Formula & Symmetry & Functional & Remark & Formation energy from the elements [eV per atom] & measured \\
\hline
Ba$_3$Pd$_2$Ga$_2$ & No. 71 & HSE06 & doubtful: it includes the strain energy of another functional's geometry & -0.6 & - \\
Pb6S5Te & C2/m & AM05 & doubtful: it includes the strain energy of another functional's geometry & -0.5 & - \\
Cu$_2$SnTe$_3$ & No. 44 & LDA & doubtful: it includes the strain energy of another functional's geometry & -0.1 & Cu2SnTe3 (phase not stated): formation enthalpy -118.7 kJ/mol (298 K, EMF) \\
Sc$_2$Pd$_3$Au$_4$ & No. 12 & LDA & - & -0.7 & - \\
BeAg₂SiTe₃Se & P1 & r2SCAN & - & -0.3 & - \\
Cu3AgCd2Ge2S2Te6 & P1 & PBEsol & - & -0.2 & - \\
Ti$_4$CrWGa$_4$ & No. 83 & AM05 & doubtful: it includes the strain energy of another functional's geometry & -0.3 & - \\
Pd$_6$InSb & No. 139 & HSE06 & - & -0.5 & - \\
bixbyite diindium trioxide & No. 206 & LDA & doubtful: it includes the strain energy of another functional's geometry & -1.9 & formation enthalpy -221.3 kcal/mol (298 K) \\
ordered Pb$_4$Se$_{2.5}$S$_{0.5}$ & No. 12 & LDA & doubtful: it includes the strain energy of another functional's geometry & -0.4 & - \\
Pt$_4$CuAl$_3$ & No. 69 & PET-OMAD-S (machine-learned potential) & - & -0.8 & - \\
Mg$_2$Sc$_6$N & No. 225 & PBEsol & - & -0.5 & - \\
CdHgZn$_2$Te$_4$ & No. 115 & PBEsol & - & -0.3 & - \\
TaPt$_4$Zn$_3$ & No. 123 & r2SCAN+SOC & - & -0.6 & - \\
Ba$_4$Ag$_8$SnBiAs$_6$ & No. 121 & PET-MAD-S 1.6 (machine-learned potential) & - & -0.5 & - \\
BaIrPtO$_6$ & No. 149 & r2SCAN & - & -1.3 & - \\
Ca$_8$Cu$_3$Ni & No. 6 & PET-OMat-S (machine-learned potential) & - & -0.1 & - \\
WIrO$_4$ & No. 65 & r2SCAN & - & -1.5 & - \\
Hf2NiSi2 & P4/mbm & MS-B86bl & - & -0.7 & - \\
Hf$_3$ZnGa$_3$ & No. 12 & HSE06 & doubtful: it includes the strain energy of another functional's geometry & -0.5 & - \\
Pb$_8$Mg$_2$Te$_5$SSe$_4$ & No. 38 & PBEsol & - & -0.5 & - \\
CaAgGe$_2$ & No. 11 & LDA & - & -0.4 & - \\
Ca2AgIn & Fm-3m & PBEsol & - & -0.4 & - \\
BaCa$_2$ScTi$_2$O$_9$ & No. 164 & SevenNet-0 (machine-learned potential) & - & -3.0 & - \\
Sr2Al3 & Cmcm & SG4 & - & -0.2 & - \\
LiBaInCl$_6$ & No. 149 & PBEsol & - & -1.8 & - \\
Fe$_6$ZrGe$_4$ & No. 166 & r2SCAN & not the ground state & -0.2 & - \\
LaInPo2 & Amm2 & PET-MAD-S 1.6 (machine-learned potential) & - & -1.1 & - \\
rhombohedral lanthanum gallium oxide & No. 167 & r2SCAN+rVV10 & doubtful: it includes the strain energy of another functional's geometry & -3.0 & - \\
ZrAuAl$_2$ & No. 63 & LDA & doubtful: it includes the strain energy of another functional's geometry & -0.6 & - \\
Au$_5$Cu$_2$ & No. 15 & r2SCAN & - & 0.0 & - \\
Zr$_2$TaSe$_6$ & No. 148 & HSE06+D3(BJ) & doubtful: it includes the strain energy of another functional's geometry & -1.3 & - \\